First-principles data

crystal  space group  case  functional  result
CoRu2Sb  Fm-3m  -  WC  N(E) within ~0.2 eV of EF 1.040 states/eV per atom; average band velocity magnitude at EF 2.139 10⁵ m/s; spin polarization around the Fermi energy -31.53 %; largest on-site spin moment 1.780 μB
MoTa2Nb4  No. 12  -  EV93  N(E) within ~0.2 eV of EF 1.154 states/eV per atom
Hf2VIn  No. 123  -  r2SCAN  N(E) within ~0.2 eV of EF 0.975 states/eV per atom; average band velocity magnitude at EF 3.024 10⁵ m/s
Ga3Al2N4P  No. 160  +1.2% uniaxial strain along [0001]  r2SCAN  N(E) within ~0.2 eV of EF 0.062 states/eV per atom; E_strained − E_unstrained 1.691 meV per atom; uniaxial tensile stress (negative in compression) 3.847 GPa
TaNbRuCo3  No. 160  +0.8% biaxial strain in the (11-20) plane  r2SCAN  N(E) within ~0.2 eV of EF 0.933 states/eV per atom; spin polarization around the Fermi energy -1.52 %; largest on-site spin moment 1.534 μB
V2PdLi  No. 123  -  PBEsol  N(E) within ~0.2 eV of EF 1.008 states/eV per atom
CoRhAl5  No. 160  -  PBEsol  N(E) within ~0.2 eV of EF 0.489 states/eV per atom; spin polarization around the Fermi energy -10.44 %; largest on-site spin moment 0.528 μB
Hf6HgBi2  P-62m  on the lattice of Hf6ZnBi2  r2SCAN+rVV10  N(E) within ~0.2 eV of EF 0.488 states/eV per atom
PtP  R-3m  -  SCAN  N(E) within ~0.2 eV of EF 0.480 states/eV per atom; average band velocity magnitude at EF 6.570 10⁵ m/s
magnesium germanide (Mg2Ge)  No. 129  -  LDA  N(E) within ~0.2 eV of EF 0.275 states/eV per atom; energy relative to the Fm-3m phase 82.25 meV per atom
LaIr3Ni2  P6/mmm  -  LDA  N(E) within ~0.2 eV of EF 0.895 states/eV per atom
MoAlO2  No. 166  -  rSCAN  N(E) within ~0.2 eV of EF 0.260 states/eV per atom; average band velocity magnitude at EF 6.648 10⁵ m/s